* Au2 Mg3 Zn4 (C2/m, No. 12): r²SCAN reflectance at a wavelength of 450 nm 70 %, reflectance at a wavelength of 550 nm 72 %, reflectance at a wavelength of 633 nm 74 %, reflectance at a wavelength of 650 nm 75 %
* Cd1 K2 Np1 Se4 (P2/m, No. 10): r2SCAN+rVV10 shifted to the HSE06 gap refractive index at 589 nm at 30° to the c axis 2.44, refractive index n$_{b}$ at 589 nm 2.74, real part of the refractive index at 589 nm with the electric field 12° off the a axis 2.81
* Cu2 Ni5 Zn4 (P$\bar{1}$, No. 2): r²SCAN net spin moment 0.00 μB per atom
* As1 Ge1 Te2 Th4 (P2/m, No. 10): r2SCAN+rVV10 density of states at the Fermi level with spin-orbit coupling 0.68 per eV per atom
* Co1 Mn3 Nb2 (R$\bar{3}$m, No. 166): r²SCAN N_4d(E$_{F}$) of Nb in states/(eV·Nb atom) 1.12, N_3d(E$_{F}$) of Mn in states/(eV·Mn atom) 0.77, N_3d(E$_{F}$) of Co in states/(eV·Co atom) 0.66
* C$_{19}$H$_{13}$ClO (Pc, No. 7): HSE theoretical band gap 2.84 eV
* Cs1 Ge1 O1 Rb1 Se2 (P$\bar{1}$, No. 2): r2SCAN+rVV10 Ge–O nearest-neighbor distance 1.84 angstrom, Ge–Se nearest-neighbor distance 2.29 angstrom, Rb–O nearest-neighbor distance 2.77 angstrom, Cs–O nearest-neighbor distance 3.04 angstrom
* Y3Ag4Ga2 (C2/m): r²SCAN perceptual lightness L* 80, a* coordinate in CIELAB color space -2, yellowness (b*) 20, chroma in the CIE L*a*b* colour space 21
* Au1 Mg1 Sb1 (F$\bar{4}$3m, No. 216): r²SCAN density of states at the Fermi level with spin-orbit coupling 0.13 per eV per atom
* Fe2 Rb3 S4 (Pnma, No. 62): HSE theoretical E$_{g}$ (direct) 2.47 eV
* La2HfPd9 (P4/mmm): r²SCAN Im ε$_{inter}$ at ħω = 3 eV 20, Im ε$_{inter}$ at ħω = 5 eV 12
* C30H12F6N2O2S4 (P-1): r2SCAN+rVV10 effective electron mass at 5° to the a direction 2.8 m0, electron effective mass m* along a direction tilted 12° from the reciprocal axis b* 22 m0
* AcAlH6 (R-3m): r²SCAN theoretical E$_{g}$^dir (with SOC) 3.96 eV
* Al1 B1 Be1 (F$\bar{4}$3m, No. 216): r²SCAN Im ε$_{inter}$ at ħω = 3 eV 4.0, Im ε$_{inter}$ at ħω = 5 eV 35
* Ir1 Mn1 Ti2 (P4/mmm, No. 123): r²SCAN Ti–Mn nearest-neighbor distance 2.56 angstrom, Ti–Ir nearest-neighbor distance 2.68 angstrom
* ordered Ta$_{0.5}$Nb$_{2.5}$Ru$_{2}$ (C2/m, No. 12): r²SCAN density of states at the Fermi level with spin-orbit coupling 0.69 per eV per atom, cohesion energy calculated with SO coupling 6.66 eV/atom
* Pd4 Sn2 Ti3 (P$\bar{3}$m1, No. 164), 119Sn Mössbauer spectrum: r²SCAN chemical isomer shift of tin relative to SnO$_{2}$ or CaSnO$_{3}$ 1.34 mm/s, quadrupole splitting ΔE$_{Q}$ of Sn 0.44 mm/s, principal EFG component V$_{zz}$ at the Sn site -5.33 ×10²¹ V/m², η of the EFG at Sn 0.00
* Co1 Ga8 Sm2 (P4/mmm, No. 123): r²SCAN Im ε$_{inter}$ at ħω = 0.5 eV 40, Im ε$_{inter}$ at ħω = 0.75 eV 34, Im ε$_{inter}$ at ħω = 1 eV 40, Im ε$_{inter}$ at ħω = 1.25 eV 35, Im ε$_{inter}$ at ħω = 1.5 eV 36, Im ε$_{inter}$ at ħω = 2 eV 29
* Ga7 La2 Mg1 (P$\bar{4}$m2, No. 115): r²SCAN absorption cross section per unit volume of a small sphere in water from 400 to 700 nm 11 μm²/μm³, absorption cross section per unit volume of a small sphere in water from 700 to 1350 nm 4.5 μm²/μm³
* Nb5 Pt1 (Cmmm, No. 65): r²SCAN DOS(E$_{F}$) 0.76 per eV per atom
* Ca3 Ge2 Si2 (Immm, No. 71): r²SCAN dip position in the reflection spectrum 620 nm, reflectance R(λ$_{dip}$) 28 %
* CsBiCr2O8 (C2/m): r²SCAN principal EFG component V$_{zz}$ at the Cs site -9.16 ×10²¹ V/m², η of the EFG at Cs 0.43, magnitude of the Cs quadrupole coupling constant 0.759 MHz, highest ν$_{NQR}$(Cs) 0.160 MHz, principal EFG component V$_{zz}$ at the Bi site 3.90 ×10²¹ V/m², η of the EFG at Bi 0.27
* Bi2 O3 (R$\bar{3}$c, No. 167): r²SCAN ΔH$_{f}$ -1.24 eV/atom; vs experiment: Bi2 O3 (monoclinic, P21/c): formation enthalpy -574 kJ/mol (298 K)
* Fe1 Si1 Ta1 (Pnma, No. 62): r²SCAN site-averaged Fe spin moment (incl. induced contributions) 2.03 μB